chalcopyrite MgSiAs2 (space group I-42d), holes / HSE06+SOC / 900 K Seebeck coefficient when doped to 1e+18 carriers per cubic centimeter: 664 μV/K / 900 K Seebeck coefficient when doped to 1e+19 carriers per cubic centimeter: 468 μV/K / 900 K Seebeck coefficient when doped to 1e+20 carriers per cubic centimeter: 287 μV/K / 900 K Seebeck coefficient when doped to 1e+21 carriers per cubic centimeter: 142 μV/K
KNdTe₂ (space group R-3m), at T = 300 K / r2SCAN+rVV10 / cutoff frequency for 50% of the phonon heat transport: 50 cm-1 / cutoff frequency for 90% of the phonon heat transport: 104 cm-1
Au₂CaO₁₆S₄ (space group C2/m), at T = 300 K / r²SCAN / lattice thermal conductivity: 2.5 W/m·K / lattice thermal conductivity without isotope scattering: 2.5 W/m·K / lattice thermal conductivity including grain-boundary scattering (100 nm grains): 2.1 W/m·K / lattice thermal diffusivity α_L: 1.3 mm²/s / C_V/V: 1.86 MJ/(m³ K) / heat-capacity-weighted mean anharmonic linewidth relative to frequency (%): 2.2
Ga₆La₄O₁₅ (space group Ima2) / r²SCAN / root mean square displacement (RMSD) of O along the crystallographic a axis at 298 K: 0.104 Å / O rms displacement from equilibrium along b, ⟨u_b²⟩^(1/2), at 298 K: 0.100 Å / u_rms of O along c at 298 K: 0.089 Å
PdTa (space group P4/nmm), at T = 300 K / r²SCAN / cutoff frequency for 50% of the phonon heat transport: 100 cm-1 / cutoff frequency for 90% of the phonon heat transport: 154 cm-1
AlO₄V (space group P6₃mc) / r²SCAN / E_f: -2.82 eV/atom
Ba₂P₂Zn (space group Ibam), at T = 600 K / r2SCAN+rVV10 / κ_L along a in a single 100 nm grain: 0.89 W/m·K / lattice thermal conductivity κ_L of an individual 100 nm crystallite along the b axis: 0.68 W/m·K / κ_L along c in a single 100 nm grain: 1.1 W/m·K
F₆OSr₄ (space group P4₂/nmc) / r²SCAN / c_v at 298 K: 0.515 J/g·K